Simulation summary

| formula | symmetry | functional | result |
|---|---|---|---|
| Tl₂MnBrCl₃ | Immm | r2SCAN+U+rVV10 | formation enthalpy -1.3 eV atom⁻¹ |
| NbSe4 | P4/mcc | r2SCAN | per-atom electron population of the occupied Nb(4d) states 4.1; normalized first moment of the occupied Nb 4d projected density of states about E_F -3.43 eV; per-atom electron population of the occupied Se(4p) states 4.2; normalized first moment of the occupied Se 4p projected density of states about E_F -3.71 eV |
| YNi₄Pd | F4̄3m | r2SCAN | Y 4d contribution to N(E_F) in states per eV per Y atom 0.59; Ni 3d contribution to N(E_F) in states per eV per Ni atom 0.98; Pd 4d contribution to N(E_F) in states per eV per Pd atom 0.55 |
| LiCd₂GaSe₄ | I4̄ | r2SCAN+rVV10 | pressure derivative of the band gap 67.8 meV/GPa; calculated dE_g/d ln V -3.20 eV; calculated change in the smallest direct energy gap per unit volumetric strain -3.20 eV; modulus of hydrostatic compression 47.3 GPa |
| AgPtF₆ | C2/c | r2SCAN | per-atom electron population of the occupied Ag(4d) states 9.4; occupied Ag 4d band center relative to the valence band maximum -2.34 eV; per-atom electron population of the occupied Pt(5d) states 7.3; occupied Pt 5d band center relative to the valence band maximum -3.69 eV; per-atom electron population of the occupied F(2p) states 5.5; occupied F 2p band center relative to the valence band maximum -3.84 eV |
| BaCaAu₂As₂ | P3̄m1 | r2SCAN | formation enthalpy -1.0 eV atom⁻¹ |
| Y4GaGe3 | Pmm2 | r2SCAN | C11 160 GPa; C12 61.8 GPa; C13 23.2 GPa; C22 155 GPa; C23 38.4 GPa; C33 184 GPa |
| ZnSc₆S₄ | Cmcm | r2SCAN | CIE 1976 lightness 75; CIELAB red-green coordinate a* 6; b* (CIELAB color) 13; chroma (C*_ab) 14 |